Calculated properties

Task: estimate the r²SCAN+rVV10 result for a Cl atom (in Cl4W; bonded to W, and to 2 Co of the surface; Cl-W 2.43 Å, Cl-surface Co 2.49 to 2.55 Å) of reacted WCl6 (split into Cl4W (on Co) and 2 × Cl (on Co)) on clean Co(0001) (surface concentration Γ = 1.19 nm⁻²) (remark: other products may be lower).
Answer: height along the surface normal, measured from the adsorbate-free slab's topmost heavy atom 2.2 Å

Q: What does HSE06 give for Sr_Hf-F_i in monoclinic HfO2 (ground-state structure at each charge state q) (remark: it may have changed its form; not checked against measurements)?
A: The E_form(ε_biax = -2%) − E_form(ε_biax = 0), (001) plane, q = -3, EF = EV is 599 meV.

Q: What does harmonic transition-state theory on RPBE//rev-vdW-DF2 give for SiH3N(CH3)2(ads) → SiH2N(CH3)2(ads) + H(ads) on Me-amd-precovered (1.9 nm⁻²) Ni/Si-terminated NiSi(111) (1.54 nm² cell, Me-amd: N,N'-dimethylacetamidinate) (remark: the layer rearranges into a higher form than its reference, and a lower one may exist; the search may have missed a lower arrangement of the layer; may be too fast, as any rise to the separated fragments isn't counted)?
A: The log10 of the probability of reaction per impinging gas molecule at 300 °C, provided the layer does not block it is -12.6.

Task: estimate the rev-vdW-DF2 result for the band of the S-H stretch of weakly hydrogen-bonded SH bonded to Ge (2 modes per cell) at the reacting site before the step S-H* + MoO2Cl2 → S-MoO2Cl* + HCl on Ge(100)-(2×1) surface made up of H–Ge–Ge–SH dimers with all SH groups on one side of the row (simulation cell of 1.3 nm²).
Answer: harmonic freq. (intensity-weighted avg.) 2491 1/cm

Q: What does rev-vdW-DF2 give for SiH3CH3 on Si-precovered (8.9 nm⁻²), Si-terminated Mo3Si(110) (A = 1.35 nm²) (remark: this method missed its lab check on clean surfaces)?
A: The ΔE_ads (negative for stable adsorption) is -0.38 eV.

Task: estimate the DD-PBE0 on HSE06 geometries result for Se_N in AlN (charge 0, spin 1/2, about Cs symmetry, nucleus: N with 4 Al at 1.88 to 1.89 Å, 1.89 Å from the atom with the most spin).
Answer: ¹⁴N Fermi contact hyperfine constant 25.0 MHz, axial part b of the ¹⁴N hyperfine interaction (A∥ = a_iso + 2b) 1.27 MHz, quadrupolar coupling constant CQ for nitrogen-14 -0.46 MHz and spin density integrated over the atom's Voronoi cell 0.036 electrons

Q: What does LAK on r²SCAN geometries give for a Ga atom (bonded to 4 O; 3.23 Å from the defect) at an O vacancy holding one H (charge -1; as H on metal; the missing O was bonded to 2 In, 1 Ga and 1 Zn; nearest metals In at 1.7 Å, Ga at 2.0 Å, In at 2.4 Å, Zn at 2.7 Å and Zn at 3.4 Å) in low-density amorphous InGaZnO4 (4.75 g/cm³) (remark: such values missed their lab check; a learned potential made the glass; it may ionize in a larger cell; metals trap two of the electrons, and in HSE06 such forms are almost never as stable as charge +1)?
A: The quadrupole interaction constant C_Q of the ⁷¹Ga nucleus is -19.2 MHz.

Q: What does HISS give for a near-interface Ge dangling bond with three Ge back-bonds at HfO2/Ge(001) (0.6 Å into the Ge from interface 1, the upper (001) face of Ge against HfO2, total charge 0, reaction: Ge• + HCl → Ge-Cl + H) (remark: one path at one site in one model; the released atom ends up bonded, not free; an end point may not be fully relaxed; the path dips below its start; not checked against measurements)?
A: The ΔE_rxn is 0.13 eV.

Task: estimate the PBEsol result for the band of the umbrella of CH3 bonded to Si (the higher in wavenumber of 2 such; 2 modes per cell) at the reacting site after the step O-H* + HfCl4 → O-HfCl3* + HCl on trimethylsilylated α-cristobalite SiO2(101) (2.4 OSiMe3/nm², 2.4 OH/nm²) (simulation cell of 1.6 nm²) (remark: such values missed their lab check in r2SCAN+rVV10; one of several forms of this termination; the product may have lower forms).
Answer: harmonic freq. (intensity-weighted avg.) 1212 1/cm

Q: What does r2SCAN give for CdS [#186] (hexagonal wurtzite, shear plane (10-10), shear direction [-12-10], cell otherwise free to deform)?
A: The small-strain shear modulus is 16.4 GPa.

Q: What does PBEsol give for polar o-ZrO2 co-doped on the cation sublattice with Sr (3.12%) and Mo (3.12%) (fully relaxed at zero stress, one Zr30SrMoO64 special quasirandom structure, uniform switching path that exchanges the polar and spacer layers) (remark: the same calculation in r2SCAN+rVV10 missed its lab check; real films switch at far lower fields)?
A: The intrinsic Ec from the steepest slope of the path (forward) is 7.5 MV/cm and the ideal coercive field from the steepest point of the switching energy profile, backward is 7.0 MV/cm.

Task: estimate the DD-PBE0 on HSE06 geometries result for interstitial Pt in α-Al2O3 [R-3c] (charge -1, spin 1/2, about C1 symmetry, nucleus: O with 3 Al at 1.77 to 1.95 Å, 2.68 Å from the atom with the most spin) (remark: this charge is never the stable one).
Answer: a_iso(¹⁷O) -41.1 MHz, anisotropic ¹⁷O hyperfine coupling constant b (A∥ = a + 2b) -3.17 MHz, e²qQ/h for ¹⁷O 1.79 MHz and spin density integrated over the atom's Voronoi cell 0.022 electrons

Task: estimate the ωB97X-D3(BJ) result for the transition state for the gas-phase protolysis reaction Nb(CH3)3Cl2 + CH3OH → Nb(CH3O)(CH3)2Cl2 + CH4 (reaction path with spin multiplicity 1).
Answer: breaking Nb–C bond length 2.39 Å, Nb–C Mayer BO (bond being broken) 0.73, breaking H–O bond length 1.16 Å, H–O Mayer BO (bond being broken) 0.48, incipient Nb–O bond distance 2.10 Å and Mayer bond order of the incipient Nb···O bond 0.51

Task: estimate the r²SCAN with semicore states result for an O atom (bonded to 1 In and 2 Zn at 1.92 to 2.04 Å) in amorphous oxide of In and Zn in the atomic ratio 1:1 (defect-free, melt-quenched sample 7) (remark: such values missed their lab check; a learned potential made the glass).
Answer: ¹⁷O quadrupolar coupling constant C_Q 6.29 MHz

Task: estimate the HSE06 ΔSCF on r²SCAN+rVV10 geometries result for a C atom (bonded to 3 H and C; one of 4 alike) of intact adsorbed Zr(NEtMe)4 on bare β-Si3N4 (0001) surface (surface concentration Γ = 0.67 nm⁻²) (remark: not checked against measurements; the surface is metastable, as it has a lower form; partly dissociated, with a bond stretched by over 18%).
Answer: C 1s core-level shift (CLS) relative to C bonded to 3 H and C in gas-phase Zr(NEtMe)4 0.36 eV

Task: estimate the TASK result for oxygen vacancy with 2 incorporated hydrogen atoms near the interface of amorphous La2O3 on amorphous SiO2 (a-La2O3 side of interface 1, d = 0.5 Å) (remark: one site in one model; the passivant doesn't stay bonded at the defect; includes a wider rearrangement of the stack; an unsure charge correction; the same calculation in HSE06 missed its lab check).
Answer: (+4/+2) charge transition level above the VBM of amorphous La2O3 2.03 eV

Task: estimate the rev-vdW-DF2 result for H loss from adsorbed AlH(CH3)2 to give Al(CH3)2* and H* on the Al/Rh termination of RhAl(110) after preadsorption of 5.9 Cl atoms nm⁻² (A = 1.01 nm²) (remark: this method missed its lab check on clean surfaces' barriers; a bond is so stretched that an adsorbate may be little more than its pieces; the layer rearranges into a higher form than its reference, and a lower one may exist; it may split as it lands).
Answer: reaction barrier measured from the adsorbed reactant 0.06 eV

Q: What does transition-state theory on HSE06-D3(BJ)//r²SCAN+rVV10 give for the reaction InMe3 → InMe2* + Me* (dissociative adsorption) on clean r-TiO2(110) (surface supercell of 1.15 nm²) (remark: r2SCAN+rVV10 missed its lab check on barriers; sensitive to the slab's thickness)?
A: The log10 of the rate coefficient in s⁻¹ for crossing the barrier out of the adsorbed state at 100 °C is 11.1, the log10 of the rate coefficient in s⁻¹ for crossing the barrier out of the adsorbed state at 200 °C is 11.4, the log10 of the rate coefficient in s⁻¹ for crossing the barrier out of the adsorbed state at 300 °C is 11.7 and the log10 of the rate coefficient in s⁻¹ for crossing the barrier out of the adsorbed state at 400 °C is 11.8.

Task: estimate the RPBE on r²SCAN geometries result for the recoil ejection of NH3 from the surface of initially clean TiN(100) with 16.8 H atoms added per nm² (whole NH3 group kicked along the outward surface normal, 1 N–Ti bond to the surface, group's N atom 0.49 Å below the topmost atom, 0.71 nm² cell, 0 K) (remark: not checked against measurements).
Answer: ΔE for removal of neutral NH3 to infinity (all atoms frozen) 1.01 eV

Q: What does r²SCAN+rVV10 give for polar orthorhombic (Pca21) Hf0.5Zr0.5O2 with Er on 6.25% of the cation sites and compensating vacancies on 1.56% of the O sites ((001) film at 0% biaxial strain, one quasi-random Hf15Zr15Er2O63 cell, uniform polarization reversal with the polar and spacer layers swapping roles) (remark: 4f levels left out)?
A: The volume per cation site (TS) is 33.86 Å³ and the calculated E_gap (at the transition state) is 4.13 eV.

Task: estimate the r2SCAN result for B_C-Ga_Si in 4H-SiC (4H polytype, charge 0, on the C site with 4 Si at 1.89 Å and the Si site with 4 C at 1.89 to 1.90 Å, atom: B with 3 Si at 1.92 Å and 1 Ga at 2.30 Å, part of the defect).
Answer: net Bader charge on B in the ground state -1.99 e

Task: estimate the HSE06//r²SCAN+rVV10 result for a single adatom of S on a one-layer-thick WS2 sheet (remark: the same calculation in r2SCAN+rVV10 missed its lab check on barriers; assumes that the spin changes freely along the path).
Answer: adatom migration barrier for hopping in the most favourable direction 1.457 eV

Task: estimate the rev-vdW-DF2 result for the band of the antisymmetric Si-C stretch of CH3 bonded to Si (mixed with the rock of CH3 bonded to Si; one mode per cell) at the reacting site after the step SiMe3* → SiMe2* + Me* (earlier: SiMe3(NMe2) dissociates at its bond to NMe2) on bare Ir(111) (1.0 nm² cell) (remark: the product may have lower forms).
Answer: mean bond length ⟨r⟩ of the stretching bonds 1.896 Å

Task: estimate the r²SCAN+rVV10 result for the reaction 1/2 F2(g) → F(surface) on initially bare Cu(100), after adsorbing 23.7 F per nm² (1.01 nm² cell) (remark: this method missed its lab check; a rebuilt layer, which a real surface needn't reach).
Answer: mean energy of reaction for building up this coverage from zero -2.90 eV and mean energy change of the reaction on going from 15.8 nm⁻² to this coverage -2.71 eV

Task: estimate the r2SCAN result for F_N-H_i in GaN (net spin moment: 0 μB for charge +3, 1 μB for charge +2) (remark: one charge is never the lowest (negative U); the pair isn't bound at some charges; one vibration describes it poorly; such barriers missed their lab check, and real ones can be far lower).
Answer: classical h⁺ capture barrier (CCD curve crossing, q_initial = +2) 0.16 eV

Q: What does optB88-vdW//rev-vdW-DF2 give for the reaction TiCp2* → Ti(cyclo[CCHCHCHCH])(Cp)* + H* on Si/Ti-terminated C54-TiSi2(131) (axes a < b < c) (remark: this method puts whole depositions too far uphill; an adsorbate's ring lies on the surface, and has nearly left its metal)?
A: The reaction energy E_rxn, non-interacting separate adsorbates is 0.02 eV.

Task: estimate the r2SCAN result for Zn at the symmetric Σ5 (310)[001] tilt GB in Mo (bcc) (substitutional at Mo site, 6.37 solute atoms/nm²) (remark: the solute changed the boundary's structure).
Answer: shortest Zn-Mo contact 2.56 Å, minimum Zn-Zn distance 3.15 Å, zinc solute charge by Bader partitioning -0.47 e and extra boundary-normal displacement of the grains compared with the clean boundary (positive = expansion) -0.27 Å

Task: estimate the r2SCAN result for an O atom (bonded to 3 In and 1 Zn; 2.78 Å from the defect) at an O vacancy (charge +2; the missing O was bonded to 2 In and 2 Zn; nearest metals Zn at 2.3 Å, In at 2.3 Å, In at 2.3 Å, Zn at 2.8 Å and Zn at 3.2 Å) in In-Ga-Zn oxide (amorphous, 1:1:2 metal atomic ratio) (remark: such values missed their lab check; a learned potential made the glass).
Answer: ¹⁷O quadrupolar coupling constant C_Q 0.71 MHz and EFG asymmetry parameter η 0.64

Task: estimate the binary-encounter-Bethe (BEB) theory on G0W0 levels//ωB97X-D3(BJ) result for gaseous NI2 (name: nitrogen diiodide) (remark: not checked against measurements).
Answer: electron energy at the ionization cross section maximum 58 eV

Task: estimate the r2SCAN result for In-site Sn with added F close to the a-HfO2/a-In2O3 interface (a-In2O3 side of interface 1, d = 3.0 Å) (remark: one site in one model; not checked against measurements).
Answer: energy change on passivation, atoms exchanged with F2 molecules, Fermi level at midgap of amorphous In2O3 (negative if exothermic) -2.18 eV and reaction energy of passivation by HF with release of 1/2 H2, Fermi level at midgap of amorphous In2O3 (negative = exothermic) 0.64 eV

Q: What does r2SCAN give for GaAlAs2 in the P-4m2 structure with 1.56% substitution of As by O (3.4×10²⁰ cm⁻³) (ordered alloy, periodic array of neutral dopants, at the undoped r2SCAN lattice, site symmetry mm2) (remark: not checked against measurements; another form is close in energy, and other methods may prefer it)?
A: The mean NN distance dNN of O is 2.415 Å, the min. NN distance of O is 1.749 Å, the longest O nearest-neighbor bond length is 3.082 Å, the O displacement from the substitutional site is 0.79 Å, the supercell magnetic moment per dopant atom is 0.97 μB and the mean nearest-neighbour distance at the substitution site in the pristine host is 2.457 Å.

Task: estimate the r²SCAN+rVV10//rev-vdW-DF2 result for the splitting of surface-bound CH3CH2I into surface-bound CH3CHI and one H adatom on Ru(0001) with C6H5C2H5 preadsorbed at an areal density of 1.3 nm⁻² (1.59 nm² cell, PhEt: ethylbenzene) (remark: the same calculation in rev-vdW-DF2 missed its lab check on clean surfaces' barriers; further bonds break past the saddle; the top lies below the separated reactants or products).
Answer: reaction barrier measured from the adsorbed reactant 0.92 eV